Computed values

According to DFT (r2SCAN), an O vacancy with added H and OH near the interface of Si4O5N2 on Si(001) (0.3 Å into the amorphous Si4O5N2 from interface 1) (remark: one site in one model; a lower structure may be missing; its depth differs with its charge; not checked against measurements) has a binding energy (positive if bound) relative to a free H atom and a free OH radical (charge 0 before and after) of 6.92 eV, a binding energy (positive if bound) relative to a free H atom and a free OH radical (Fermi level at the VBM of Si) of 6.92 eV, a binding energy (positive if bound) relative to a free H atom and a free OH radical (Fermi level at mid-gap of Si) of 6.92 eV and a binding energy (positive if bound) relative to a free H atom and a free OH radical (Fermi level at the CBM of Si) of 6.92 eV.